First-principles data

r²SCAN+rVV10 predicts that a gain peak (mostly the Ge-H stretch of GeH bonded to Ge and two Si) in the infrared difference spectrum (after less before, reacting groups only, field normal to the surface, 20 cm-1 line width) of the step H2O(g) → OH* + H* (at the two atoms of one dimer (bare Ge and bare Ge)) on Si(001)-(2×1):H surface (termination intact outside the sites involved) (2.4 nm² per periodic cell) (remark: not checked against measurements; this method's intensities are noisy on Si and Ge, and weak ones by twofold or more; the product may have lower forms) has an increase in infrared intensity per cell (equivalent single line of the same height) of 26 km/mol.

r²SCAN+rVV10 predicts that a gain peak (mostly the scissor of NH2 bonded to Si) in the infrared difference spectrum (after less before, reacting groups only, field normal to the surface, 20 cm-1 line width) of the step Mo(CO)6 → Mo(CO)5* + CO on β-Si3N4(0001) with 6.0 NH2/nm² and 6.0 NH/nm² (1.5 nm² per periodic cell) (remark: not checked against measurements; the product may have lower forms) has an increase in infrared intensity per cell (equivalent single line of the same height) of 30 km/mol.

r²SCAN+rVV10 predicts that a gain peak (mostly the antisymmetric C-H stretch of CH3 bonded to C) in the infrared difference spectrum (after less before, reacting groups only, field normal to the surface, 20 cm-1 line width) of the step Hf(NEtMe)4 → Hf(NEtMe)3* + NEtMe* on bare α-quartz SiO2(0001), closed by siloxane bridges (1.4 nm² per periodic cell) (remark: not checked against measurements; the product may have lower forms) has an increase in infrared intensity per cell (equivalent single line of the same height) of 21 km/mol.